## Pd5Ge [R32]
r2SCAN results
density: 11.31 g/cm³
mean distance to the nearest neighbour: 2.732 Å
lattice constant a: 4.745 Å
lattice constant c: 13.66 Å
mean distance from the Ge site to its 12 nearest neighbours: 2.754 Å

## monoclinic ZrS2Br2 [C2/m, monoclinic], (001) in-plane biaxial strain of +2%, no out-of-plane cell relaxation
HSE06+D3 results
lowest optical phonon at the zone centre (negative if imaginary): 54.48 cm⁻¹

## rhombohedral Nb3W2 [R-3m, rhombohedral]
r2SCAN results
remark: without LO-TO splitting
highest zone-center phonon: 242 cm-1

## rock-salt CaO [Fm-3m], +0.8% uniaxial strain along [110]
rigid-ion Morse (force field) results
energy relative to the unstrained cell: 0.376 meV/atom
uniaxial stress, positive in tension: 1.107 GPa